Calculated properties

interstitial H near the interface of amorphous Al2O3 on ZnO(11-20), host a-Al2O3, depth from interface 1: 1.8 Å, bonded neighbors: 1 O at q = +1, 1 Al at q = -1
functional: HSE
remark: one site in one model; a metastable level; this method missed its lab check; includes rebonding
defect transition level above the valence band of ZnO for charge -1 → 0, without lattice relaxation after the transition: 0.07 eV
E_rel (q: -1 → 0, after the vertical transition): 1.64 eV
configuration-coordinate difference ΔQ between the 0 and -1 charge states: 6.4 amu^½ Å